Simulation summary

1. CuSn4 (space group Ccce): MACE-MPA-0 (machine-learned potential) shear modulus (Hill average) 9.49 GPa, Young's modulus (Hill average) 26.76 GPa, Poisson's ratio (Hill average) 0.409, longitudinal speed of sound in a polycrystal 2.915 km/s, transverse speed of sound in a polycrystal 1.144 km/s, elastic Debye temperature 132.7 K
2. monoclinic AlScInN3 (space group P2/m, No. 10): MACE-MPA-0 (machine-learned potential) shear modulus (Hill average) 112.3 GPa, Young's modulus (Hill average) 283.7 GPa, Poisson's ratio (Hill average) 0.262, longitudinal speed of sound in a polycrystal 7.817 km/s, transverse speed of sound in a polycrystal 4.436 km/s, elastic Debye temperature 658.5 K
3. Ta2ZrMoC4 (space group Pmmm): PET-OMat-S (machine-learned potential) shear modulus (Hill average) 175.3 GPa, Young's modulus (Hill average) 437.9 GPa, Poisson's ratio (Hill average) 0.249, longitudinal speed of sound in a polycrystal 6.952 km/s, transverse speed of sound in a polycrystal 4.018 km/s, elastic Debye temperature 589.8 K
4. hexagonal HfTiZn4Al2 (space group P-6m2, No. 187): PET-OMat-S (machine-learned potential) shear modulus (Hill average) 18.80 GPa, Young's modulus (Hill average) 52.85 GPa, elastic constant C11 117.6 GPa, elastic constant C12 101.0 GPa, elastic constant C13 75.41 GPa, elastic constant C33 110.2 GPa
5. InGa2BAs4 (space group Cm): GGA-PBEsol shear modulus (Hill average) 42.33 GPa, Young's modulus (Hill average) 106.4 GPa, Poisson's ratio (Hill average) 0.257, Vickers hardness (empirical estimate) 6.391 GPa, longitudinal speed of sound in a polycrystal 4.861 km/s, transverse speed of sound in a polycrystal 2.781 km/s
6. tetragonal BaVNiAs2 (space group I-4m2, No. 119): SevenNet-0 (machine-learned potential) shear modulus (Hill average) 16.79 GPa, Young's modulus (Hill average) 45.43 GPa, elastic constant C11 71.74 GPa, elastic constant C12 41.26 GPa, elastic constant C13 43.61 GPa, elastic constant C33 64.23 GPa
7. BaGa3Al4 (space group P4/mmm): PET-OMat-S (machine-learned potential) shear modulus (Hill average) 34.09 GPa, Young's modulus (Hill average) 84.42 GPa, elastic constant C11 86.87 GPa, elastic constant C12 35.20 GPa, elastic constant C13 36.50 GPa, elastic constant C33 94.00 GPa
8. tetragonal LaPbO2Br (space group I4mm, No. 107): MACE-MPA-0 (machine-learned potential) shear modulus (Hill average) 20.37 GPa, Young's modulus (Hill average) 51.34 GPa, elastic constant C11 98.32 GPa, elastic constant C12 36.92 GPa, elastic constant C13 13.63 GPa, elastic constant C33 39.19 GPa
9. orthorhombic AgCuAl2 (space group Pmmm, No. 47): PET-OMAD-S (machine-learned potential) shear modulus (Hill average) 40.56 GPa, Young's modulus (Hill average) 108.2 GPa, Poisson's ratio (Hill average) 0.333, longitudinal speed of sound in a polycrystal 5.024 km/s, transverse speed of sound in a polycrystal 2.512 km/s, elastic Debye temperature 343.6 K
10. tetragonal RbBe4As3 (space group P4/mmm, No. 123): MACE-MPA-0+D3(BJ) (machine-learned potential) shear modulus (Hill average) 31.30 GPa, Young's modulus (Hill average) 76.99 GPa, elastic constant C11 124.0 GPa, elastic constant C12 12.98 GPa, elastic constant C13 27.71 GPa, elastic constant C33 59.58 GPa
11. cubic TiPtCu4 (space group F-43m, No. 216): PET-MAD-S 1.6 (machine-learned potential) shear modulus (Hill average) 72.83 GPa, Young's modulus (Hill average) 189.6 GPa, elastic constant C11 255.0 GPa, elastic constant C12 111.2 GPa, elastic constant C44 73.46 GPa, Poisson's ratio (Hill average) 0.301
12. cubic ScPtAs (space group F-43m, No. 216): GGA-PBEsol shear modulus (Hill average) 49.03 GPa, Young's modulus (Hill average) 130.8 GPa, elastic constant C11 177.9 GPa, elastic constant C12 108.7 GPa, elastic constant C44 61.88 GPa, Poisson's ratio (Hill average) 0.335
13. triclinic Al4SeS3H4 (space group P1, No. 1): rVV10 shear modulus (Hill average) 12.11 GPa, Young's modulus (Hill average) 29.95 GPa, Poisson's ratio (Hill average) 0.236
14. trigonal MgBe2N2 (space group P-3m1, No. 164): PET-OMAD-S (machine-learned potential) shear modulus (Hill average) 175.4 GPa, Young's modulus (Hill average) 402.5 GPa, elastic constant C11 449.2 GPa, elastic constant C12 71.27 GPa, elastic constant C13 58.80 GPa, elastic constant C33 437.6 GPa
15. monoclinic TlMgScI2Br4 (space group C2, No. 5): PET-OMAD-S+D3(BJ) (machine-learned potential) shear modulus (Hill average) 6.57 GPa, Young's modulus (Hill average) 17.90 GPa, Poisson's ratio (Hill average) 0.363, longitudinal speed of sound in a polycrystal 2.492 km/s, transverse speed of sound in a polycrystal 1.157 km/s, elastic Debye temperature 122.4 K
16. orthorhombic Pd8NiPt (space group Cmmm, No. 65): EAM (force field) shear modulus (Hill average) 55.61 GPa, Young's modulus (Hill average) 152.3 GPa, highest zone-centre vibration of the computed cell 219.2 cm⁻¹, energy of mixing from Pd4Ni and Pd4Pt in the I4/mmm structure -4.869 meV/atom, Poisson's ratio (Hill average) 0.369, longitudinal speed of sound in a polycrystal 4.578 km/s
17. trigonal Hg2ZnSSe2 (space group P3m1, No. 156): Stillinger-Weber (force field) shear modulus (Hill average) 24.31 GPa, Young's modulus (Hill average) 64.75 GPa, elastic constant C11 99.04 GPa, elastic constant C12 49.82 GPa, elastic constant C13 44.17 GPa, elastic constant C33 103.4 GPa
18. cubic AlNbO4 (space group F-43m, No. 216): GGA-PBEsol shear modulus (Hill average) 20.38 GPa, Young's modulus (Hill average) 57.12 GPa, elastic constant C11 113.6 GPa, elastic constant C12 87.55 GPa, elastic constant C44 27.54 GPa
19. triclinic Ti2Sn2TeS3Se4 (space group P1, No. 1): GGA-PBEsol shear modulus (Hill average) 9.02 GPa, Young's modulus (Hill average) 22.51 GPa, highest zone-centre vibration of the computed cell 430.0 cm⁻¹, energy of mixing from TiSnS2Se2 and TiSnTe2Se2 in the C2 structure 2.030 meV/atom, Poisson's ratio (Hill average) 0.248, longitudinal speed of sound in a polycrystal 2.498 km/s
20. orthorhombic Ca2PtO4 (space group Cmmm, No. 65): GGA-PBEsol shear modulus (Hill average) 51.49 GPa, Young's modulus (Hill average) 132.7 GPa, Poisson's ratio (Hill average) 0.288, longitudinal speed of sound in a polycrystal 5.545 km/s, transverse speed of sound in a polycrystal 3.024 km/s
21. LiScTe2 (space group R-3m): PET-MAD-S 1.6 (machine-learned potential) shear modulus (Hill average) 22.08 GPa, Young's modulus (Hill average) 55.59 GPa, elastic constant C11 78.09 GPa, elastic constant C12 22.86 GPa, elastic constant C13 22.08 GPa, elastic constant C33 58.75 GPa
22. rhombohedral Hf2CAl (space group R3m, No. 160): MACE-MPA-0 (machine-learned potential) shear modulus (Hill average) 89.55 GPa, Young's modulus (Hill average) 224.8 GPa, elastic constant C11 268.3 GPa, elastic constant C12 94.03 GPa, elastic constant C13 91.94 GPa, elastic constant C33 284.6 GPa
23. tetragonal Pb2CdS2Se (space group I4/mmm, No. 139): PET-MAD-S 1.6 (machine-learned potential) shear modulus (Hill average) 21.20 GPa, Young's modulus (Hill average) 56.32 GPa, elastic constant C11 87.10 GPa, elastic constant C12 49.79 GPa, elastic constant C13 25.99 GPa, elastic constant C33 114.9 GPa
24. tetragonal AlLaPt (space group P4/nmm, No. 129): MACE-MPA-0 (machine-learned potential) shear modulus (Hill average) 20.83 GPa, Young's modulus (Hill average) 57.64 GPa, elastic constant C11 130.5 GPa, elastic constant C12 43.44 GPa, elastic constant C13 72.03 GPa, elastic constant C33 108.2 GPa
25. trigonal Ti3V3C2N4 (space group P3m1, No. 156): MACE-MPA-0 (machine-learned potential) shear modulus (Hill average) 153.6 GPa, Young's modulus (Hill average) 389.2 GPa, elastic constant C11 477.3 GPa, elastic constant C12 169.4 GPa, elastic constant C13 191.5 GPa, elastic constant C33 446.0 GPa
26. hexagonal Ag3Al5 (space group P-6m2, No. 187): GGA-PBEsol shear modulus (Hill average) 37.55 GPa, Young's modulus (Hill average) 99.73 GPa, elastic constant C11 165.1 GPa, elastic constant C12 61.57 GPa, elastic constant C13 65.96 GPa, elastic constant C33 152.1 GPa
27. tetragonal AgTlGeSe4 (space group I-4, No. 82): PET-OMat-S (machine-learned potential) shear modulus (Hill average) 14.56 GPa, Young's modulus (Hill average) 36.84 GPa, elastic constant C11 37.63 GPa, elastic constant C12 20.16 GPa, elastic constant C13 20.04 GPa, elastic constant C33 39.84 GPa
28. monoclinic InAl2As2Sb (space group Pm, No. 6): GGA-PBEsol shear modulus (Hill average) 30.67 GPa, Young's modulus (Hill average) 78.42 GPa, Poisson's ratio (Hill average) 0.279, Vickers hardness (empirical estimate) 4.631 GPa, longitudinal speed of sound in a polycrystal 4.647 km/s
29. monoclinic InGaY4Sb6 (space group Cm, No. 8): MACE-MPA-0 (machine-learned potential) shear modulus (Hill average) 10.70 GPa, Young's modulus (Hill average) 29.47 GPa, Poisson's ratio (Hill average) 0.376, longitudinal speed of sound in a polycrystal 3.305 km/s, transverse speed of sound in a polycrystal 1.472 km/s, elastic Debye temperature 150.3 K
30. monoclinic BaMg4O5 (space group C2/m, No. 12): rigid-ion Morse (force field) shear modulus (Hill average) 57.86 GPa, Young's modulus (Hill average) 144.3 GPa, Poisson's ratio (Hill average) 0.247, longitudinal speed of sound in a polycrystal 6.303 km/s, transverse speed of sound in a polycrystal 3.655 km/s, elastic Debye temperature 526.6 K
31. trigonal Rb2LiAlF6 (space group P-3m1, No. 164): PET-MAD-S 1.6 (machine-learned potential) shear modulus (Hill average) 13.71 GPa, Young's modulus (Hill average) 35.89 GPa, elastic constant C11 58.74 GPa, elastic constant C12 22.59 GPa, elastic constant C13 6.13 GPa, elastic constant C33 96.50 GPa
32. tetragonal In2Ga2AlAs5 (space group I-4m2, No. 119): PET-OMAD-S (machine-learned potential) shear modulus (Hill average) 29.75 GPa, Young's modulus (Hill average) 76.52 GPa, elastic constant C11 107.0 GPa, elastic constant C12 25.18 GPa, elastic constant C13 46.42 GPa, elastic constant C33 86.75 GPa